DFT results

1. Au3Ca2Pd2(110) surface [C2/m, no. 12], 12.0 Å slab: vdW-DF3-opt1 (remark: doubtful: it includes the strain energy of another functional's geometry) surface energy per unit area 1.2 J/m^2
2. AgSbSe3(100) surface [C2/m, no. 12], 13.6 Å slab: PET-OMat-S (machine-learned potential) surface energy per unit area 0.2 J/m^2